Computed values

[scalar-relativistic r2SCAN] an isolated pair of neutral Nb and Xe atoms, lowest electronic state found: E_HOMO at R = 0.35 Å = -4.25 eV, E_HOMO at R = 0.4 Å = -3.76 eV, E_HOMO at R = 0.45 Å = -3.93 eV, E_HOMO at R = 0.5 Å = -4.08 eV, E_HOMO at R = 0.6 Å = -3.71 eV, E_HOMO at R = 0.7 Å = -2.72 eV
[scalar-relativistic r2SCAN] isolated Br⁰–Mo⁰ atom pair, lowest-energy electronic state found: E_HOMO at R = 1.3 Å = -4.11 eV, E_HOMO at R = 1.4 Å = -3.89 eV, E_HOMO at R = 1.5 Å = -3.97 eV, E_HOMO at R = 1.6 Å = -3.97 eV, E_HOMO at R = 1.8 Å = -4.16 eV, E_HOMO at R = 2 Å = -4.49 eV
[scalar-relativistic r2SCAN] free pair of neutral lanthanum atoms, lowest-energy electronic state found: E_HOMO at R = 0.35 Å = -2.59 eV, E_HOMO at R = 0.4 Å = -3.16 eV, E_HOMO at R = 0.45 Å = -2.47 eV, E_HOMO at R = 0.5 Å = -2.74 eV, E_HOMO at R = 0.6 Å = -2.69 eV, E_HOMO at R = 0.7 Å = -3.69 eV
[scalar-relativistic r2SCAN] isolated Ta⁰–Re⁰ atom pair, lowest-energy electronic state found: E_HOMO at R = 1.6 Å = -4.33 eV, E_HOMO at R = 1.8 Å = -4.42 eV, E_HOMO at R = 2 Å = -3.67 eV
[scalar-relativistic r2SCAN] isolated B⁰–In⁰ atom pair, lowest-energy electronic state found: E_HOMO at R = 1.5 Å = -5.80 eV, E_HOMO at R = 1.6 Å = -5.77 eV, E_HOMO at R = 1.8 Å = -5.38 eV, E_HOMO at R = 2 Å = -5.05 eV
[scalar-relativistic r2SCAN] isolated Mo⁰–Pd⁰ atom pair, lowest-energy electronic state found: E_HOMO at R = 0.7 Å = -4.35 eV, E_HOMO at R = 0.8 Å = -3.86 eV, E_HOMO at R = 0.9 Å = -4.25 eV, E_HOMO at R = 1 Å = -4.22 eV, E_HOMO at R = 1.1 Å = -4.16 eV, E_HOMO at R = 1.2 Å = -3.61 eV
[scalar-relativistic r2SCAN] isolated Mg⁰–Sr⁰ atom pair, lowest-energy electronic state found: E_HOMO at R = 0.5 Å = -2.80 eV, E_HOMO at R = 0.6 Å = -2.95 eV, E_HOMO at R = 0.7 Å = -3.86 eV, E_HOMO at R = 0.8 Å = -3.96 eV, E_HOMO at R = 0.9 Å = -3.31 eV, E_HOMO at R = 1 Å = -2.72 eV
[scalar-relativistic r2SCAN] isolated Si⁰–Cl⁰ atom pair, lowest-energy electronic state found: E_HOMO at R = 0.9 Å = -2.43 eV, E_HOMO at R = 1 Å = -2.41 eV, E_HOMO at R = 1.1 Å = -2.44 eV, E_HOMO at R = 1.2 Å = -2.54 eV, E_HOMO at R = 1.3 Å = -2.71 eV, E_HOMO at R = 1.4 Å = -2.92 eV
[scalar-relativistic r2SCAN] isolated Au⁰–Bi⁰ atom pair, lowest-energy electronic state found: E_HOMO at R = 1.6 Å = -5.30 eV, E_HOMO at R = 1.8 Å = -5.10 eV, E_HOMO at R = 2 Å = -5.06 eV, E_HOMO at R = 2.2 Å = -5.11 eV, E_HOMO at R = 2.4 Å = -5.21 eV
[scalar-relativistic r2SCAN] isolated Mn⁰–Br⁰ atom pair, lowest-energy electronic state found: E_HOMO at R = 0.6 Å = -4.37 eV, E_HOMO at R = 0.7 Å = -4.48 eV, E_HOMO at R = 0.8 Å = -4.81 eV, E_HOMO at R = 0.9 Å = -4.56 eV, E_HOMO at R = 1 Å = -4.64 eV, E_HOMO at R = 1.1 Å = -4.92 eV
[scalar-relativistic r2SCAN] isolated He⁰–Al⁰ atom pair, lowest-energy electronic state found: E_HOMO at R = 1.2 Å = -3.73 eV, E_HOMO at R = 1.3 Å = -3.64 eV, E_HOMO at R = 1.4 Å = -3.55 eV, E_HOMO at R = 1.5 Å = -3.48 eV, E_HOMO at R = 1.6 Å = -3.41 eV, E_HOMO at R = 1.8 Å = -3.33 eV
[scalar-relativistic r2SCAN] isolated B⁰–Ni⁰ atom pair, lowest-energy electronic state found: E_HOMO at R = 0.8 Å = -3.86 eV, E_HOMO at R = 0.9 Å = -4.01 eV, E_HOMO at R = 1 Å = -4.17 eV, E_HOMO at R = 1.1 Å = -4.35 eV, E_HOMO at R = 1.2 Å = -4.51 eV, E_HOMO at R = 1.3 Å = -4.66 eV
[scalar-relativistic r2SCAN] isolated F⁰–Ca⁰ atom pair, lowest-energy electronic state found: E_HOMO at R = 0.125 Å = -4.03 eV, E_HOMO at R = 0.15 Å = -4.26 eV, E_HOMO at R = 0.2 Å = -4.51 eV, E_HOMO at R = 0.25 Å = -4.58 eV, E_HOMO at R = 0.3 Å = -4.69 eV, E_HOMO at R = 0.35 Å = -2.96 eV
[scalar-relativistic r2SCAN] an isolated pair of neutral V and Ir atoms, lowest electronic state found: E_HOMO at R = 0.3 Å = -4.51 eV, E_HOMO at R = 0.35 Å = -4.95 eV, E_HOMO at R = 0.4 Å = -4.71 eV, E_HOMO at R = 0.45 Å = -3.25 eV, E_HOMO at R = 0.5 Å = -3.40 eV, E_HOMO at R = 0.6 Å = -2.82 eV
[scalar-relativistic r2SCAN] isolated V⁰–La⁰ atom pair, lowest-energy electronic state found: E_HOMO at R = 2.2 Å = -3.48 eV
[scalar-relativistic r2SCAN] isolated He⁰–As⁰ atom pair, lowest-energy electronic state found: E_HOMO at R = 0.07 Å = -7.43 eV, E_HOMO at R = 0.1 Å = -7.38 eV, E_HOMO at R = 0.125 Å = -7.29 eV, E_HOMO at R = 0.15 Å = -7.18 eV, E_HOMO at R = 0.2 Å = -7.02 eV, E_HOMO at R = 0.25 Å = -6.96 eV
[scalar-relativistic r2SCAN] isolated Sb⁰–I⁰ atom pair, lowest-energy electronic state found: E_HOMO at R = 2.4 Å = -5.13 eV
[scalar-relativistic r2SCAN] isolated Pd⁰–I⁰ atom pair, lowest-energy electronic state found: E_HOMO at R = 0.35 Å = -4.28 eV, E_HOMO at R = 0.4 Å = -4.62 eV, E_HOMO at R = 0.45 Å = -4.42 eV, E_HOMO at R = 0.5 Å = -3.98 eV, E_HOMO at R = 0.6 Å = -3.64 eV, E_HOMO at R = 0.7 Å = -2.80 eV
[scalar-relativistic r2SCAN] isolated Si⁰–Sr⁰ atom pair, lowest-energy electronic state found: E_HOMO at R = 0.2 Å = -2.49 eV, E_HOMO at R = 0.25 Å = -5.15 eV, E_HOMO at R = 0.3 Å = -4.75 eV, E_HOMO at R = 0.35 Å = -4.76 eV, E_HOMO at R = 0.4 Å = -4.51 eV, E_HOMO at R = 0.45 Å = -3.65 eV
[scalar-relativistic r2SCAN] an isolated pair of neutral Cu and Ru atoms, lowest electronic state found: E_HOMO at R = 1.3 Å = -4.09 eV, E_HOMO at R = 1.4 Å = -4.16 eV, E_HOMO at R = 1.5 Å = -4.18 eV, E_HOMO at R = 1.6 Å = -3.97 eV, E_HOMO at R = 1.8 Å = -3.96 eV, E_HOMO at R = 2 Å = -4.00 eV
[scalar-relativistic r2SCAN] isolated Sr⁰–Rh⁰ atom pair, lowest-energy electronic state found: E_HOMO at R = 1.3 Å = -2.81 eV, E_HOMO at R = 1.4 Å = -2.79 eV, E_HOMO at R = 1.5 Å = -2.82 eV, E_HOMO at R = 1.6 Å = -2.89 eV, E_HOMO at R = 1.8 Å = -3.09 eV, E_HOMO at R = 2 Å = -3.30 eV
[scalar-relativistic r2SCAN] isolated Na⁰–Os⁰ atom pair, lowest-energy electronic state found: E_HOMO at R = 1.2 Å = -3.52 eV, E_HOMO at R = 1.3 Å = -3.75 eV, E_HOMO at R = 1.4 Å = -3.83 eV, E_HOMO at R = 1.5 Å = -3.72 eV, E_HOMO at R = 1.6 Å = -3.65 eV, E_HOMO at R = 1.8 Å = -4.28 eV
[scalar-relativistic r2SCAN] isolated Si⁰–Sn⁰ atom pair, lowest-energy electronic state found: E_HOMO at R = 1.3 Å = -6.69 eV, E_HOMO at R = 1.4 Å = -6.49 eV, E_HOMO at R = 1.5 Å = -6.28 eV, E_HOMO at R = 1.6 Å = -6.08 eV, E_HOMO at R = 1.8 Å = -5.71 eV, E_HOMO at R = 2 Å = -5.36 eV
[scalar-relativistic r2SCAN] isolated B⁰–Cu⁰ atom pair, lowest-energy electronic state found: E_HOMO at R = 0.35 Å = -6.24 eV, E_HOMO at R = 0.4 Å = -6.08 eV, E_HOMO at R = 0.45 Å = -5.94 eV, E_HOMO at R = 0.5 Å = -5.96 eV, E_HOMO at R = 0.6 Å = -5.12 eV, E_HOMO at R = 0.7 Å = -4.68 eV